First-principles data

trigonal Si3GeSn2 in #156, Pb(Si) defect (site 5 of 6), 1 in every 18 substituted / LDA (remark: doubtful: it includes the strain energy of another functional's geometry) / substitution energy: 0.72 eV